Crystal & Symmetry & System & Functional & Result \\
\hline
intermetallic TaW$_4$Mo$_4$ & - & film, in (100) orientation,, approximately 10 Å thick, indexed in the ordered unit cell, with Nb on the outermost Mo sites & PBEsol & density of states within about 0.2 eV of the Fermi level 0.762 states/eV per atom \\
monoclinic intermetallic Ti$_2$Ru$_3$Ni$_2$Al$_3$ & #12 & - & LDA & density of states within about 0.2 eV of the Fermi level 0.575 states/eV per atom \\
rhombohedral LaAg$_8$Te$_6$ (lanthanum silver telluride) & #148 & (11$\bar{2}$0) slab, film 7.6 angstroms in thickness & PBEsol & density of states within about 0.2 eV of the Fermi level 0.345 states/eV per atom \\
Fe2Pd6Ag & - & (001) film, about 8 Å thick (on the ordered crystal's own axes), with Ni for the outermost Fe & HSE06 & density of states within about 0.2 eV of the Fermi level 0.312 states/eV per atom; spin polarisation near the Fermi level -24.60 %; largest spin moment on one atom 1.574 μB \\
trigonal Hf$_3$NbC$_2$Si$_2$ & #156 & - & r2SCAN & density of states within about 0.2 eV of the Fermi level 0.446 states/eV per atom \\
hexagonal intermetallic AgGa$_3$Al & #186 & (10$\bar{1}$0) slab, film 7.7 angstroms in thickness & r2SCAN & density of states within about 0.2 eV of the Fermi level 0.327 states/eV per atom \\
tetragonal intermetallic Ta$_3$Mn & #123 & (110) slab, film 8.8 angstroms in thickness & r2SCAN & density of states within about 0.2 eV of the Fermi level 0.922 states/eV per atom \\
tetragonal DyCuSb$_2$ (dysprosium copper antimonide) & #129 & - & HSE06 & density of states within about 0.2 eV of the Fermi level 0.795 states/eV per atom; spin polarisation near the Fermi level -72.35 %; largest spin moment on one atom 4.609 μB \\
hexagonal V$_4$AuCuC$_2$ (vanadium gold copper carbide) & #187 & - & r2SCAN & density of states within about 0.2 eV of the Fermi level 0.679 states/eV per atom \\
tetragonal intermetallic NbNi$_2$Zn$_3$ & #123 & - & r2SCAN-L & density of states within about 0.2 eV of the Fermi level 0.511 states/eV per atom \\
orthorhombic BaNi$_2$Si (barium nickel silicide) & #59 & (100) slab, film 10.0 angstroms in thickness & HSE06 & density of states within about 0.2 eV of the Fermi level 0.400 states/eV per atom \\
cubic intermetallic ScCoPtGa & #216 & - & mTASK & density of states within about 0.2 eV of the Fermi level 0.272 states/eV per atom; mean Fermi velocity 6.472 10⁵ m/s; spin polarisation near the Fermi level 37.28 %; largest spin moment on one atom 1.620 μB \\